DFT results

We ran r²SCAN on ZnTa<sub>2</sub>Ti<sub>2</sub> (Fmmm) and found that its sizes of spin moments (with spin-orbit coupling, Ti) is 0.63 μB.
When NaBaFeCmO<sub>6</sub> (F-43m) is calculated with r2SCAN+U, the sizes of spin moments (with spin-orbit coupling, Fe) is 3.68 μB, the sizes of spin moments (with spin-orbit coupling, Cm) is 4.60 μB and the net spin moment (with spin-orbit coupling) is 8.85 μB per formula unit.
We ran r2SCAN+U on BiFe<sub>2</sub>CmO<sub>6</sub> (Pmc2<sub>1</sub>) and found that its sizes of spin moments (with spin-orbit coupling, Fe) is 3.93 μB and its sizes of spin moments (with spin-orbit coupling, Cm) is 6.20 μB.
When OsInSr<sub>2</sub>O<sub>6</sub> (P2<sub>1</sub>/c) is calculated with r²SCAN, the sizes of spin moments (with spin-orbit coupling, Os) is 1.33 μB.
We ran r2SCAN+rVV10 on UHgSrBr<sub>6</sub> (P-31c) and found that its sizes of spin moments (with spin-orbit coupling, U) is 1.82 μB and its net spin moment (with spin-orbit coupling) is 1.88 μB per formula unit.
We ran r2SCAN+rVV10 on Cs3NpS4 (Cmmm) and found that its sizes of spin moments (with spin-orbit coupling, Np) is 2.18 μB and its sizes of spin moments (with spin-orbit coupling, S) is 0.10 μB.
When IrCo<sub>2</sub>Ta (I-4m2) is calculated with r²SCAN, the sizes of spin moments (with spin-orbit coupling, Ta) is 0.20 μB, the sizes of spin moments (with spin-orbit coupling, Ir) is 0.15 μB and the net spin moment (with spin-orbit coupling) is 2.62 μB per formula unit.
When Ir<sub>7</sub>CoFe<sub>4</sub> (P-3m1) is calculated with r²SCAN, the sizes of spin moments (with spin-orbit coupling, Fe) is 3.06 μB and the sizes of spin moments (with spin-orbit coupling, Co) is 2.00 μB.
When Ac2UNpN6 (Fm-3m) is calculated with r²SCAN, the sizes of spin moments (with spin-orbit coupling, Np) is 1.03 μB and the net spin moment (with spin-orbit coupling) is 0.95 μB per formula unit.
When IrCeH<sub>6</sub> (R-3m) is calculated with r²SCAN, the sizes of spin moments (with spin-orbit coupling, Ce) is 0.96 μB and the net spin moment (with spin-orbit coupling) is 0.99 μB per formula unit.
We ran r²SCAN on V2Ni3Ir4 (C2/m) and found that its sizes of spin moments (with spin-orbit coupling, V) is 0.15 μB, its sizes of spin moments (with spin-orbit coupling, Ir) is 0.11 μB and its net spin moment (with spin-orbit coupling) is 1.02 μB per formula unit.
We ran r2SCAN+U+rVV10 on Fe<sub>2</sub>CdI<sub>8</sub> (C2/m) and found that its sizes of spin moments (with spin-orbit coupling, Fe) is 3.78 μB.
We ran r2SCAN+U on CaW(PO4)2 (C2/m) and found that its sizes of spin moments (with spin-orbit coupling, W) is 0.91 μB.
When MnCuAu14 (Amm2) is calculated with r²SCAN, the sizes of spin moments (with spin-orbit coupling, Mn) is 4.33 μB.
When EuNpP<sub>2</sub>O<sub>8</sub> (P-1) is calculated with r²SCAN, the sizes of spin moments (with spin-orbit coupling, Eu) is 6.31 μB, the sizes of spin moments (with spin-orbit coupling, Np) is 3.02 μB and the net spin moment (with spin-orbit coupling) is 9.84 μB per formula unit.
When MnSrNa<sub>2</sub>I<sub>6</sub> (R3) is calculated with r2SCAN+U+rVV10, the sizes of spin moments (with spin-orbit coupling, Mn) is 4.65 μB.
When CmAt2 (R3m) is calculated with r2SCAN+rVV10, the sizes of spin moments (with spin-orbit coupling, Cm) is 7.12 μB and the net spin moment (with spin-orbit coupling) is 7.85 μB per formula unit.
We ran r2SCAN+U on PuAgCs<sub>2</sub>Br<sub>6</sub> (C2/m) and found that its sizes of spin moments (with spin-orbit coupling, Pu) is 4.63 μB and its net spin moment (with spin-orbit coupling) is 4.86 μB per formula unit.
We ran r²SCAN on Zn<sub>2</sub>Ir<sub>2</sub>Co<sub>2</sub>TaZr (P-4m2) and found that its sizes of spin moments (with spin-orbit coupling, Co) is 1.38 μB.
We ran r²SCAN on L12 PtFe<sub>3</sub> and found that its sizes of spin moments (with spin-orbit coupling, Fe) is 3.11 μB, its sizes of spin moments (with spin-orbit coupling, Pt) is 0.38 μB and its net spin moment (with spin-orbit coupling) is 9.37 μB per formula unit.
When ZrPuK<sub>2</sub>S<sub>4</sub> (P2/m) is calculated with r²SCAN, the sizes of spin moments (with spin-orbit coupling, Pu) is 4.68 μB and the sizes of spin moments (with spin-orbit coupling, Zr) is 0.35 μB.
When PtRh<sub>12</sub>Fe<sub>3</sub> (P4/mmm) is calculated with r²SCAN, the sizes of spin moments (with spin-orbit coupling, Fe) is 3.36 μB.
When UScLiSe<sub>4</sub> (Imma) is calculated with r2SCAN+rVV10, the sizes of spin moments (with spin-orbit coupling, U) is 1.87 μB.
When Ta6VW (Cmmm) is calculated with r²SCAN, the sizes of spin moments (with spin-orbit coupling, V) is 1.57 μB.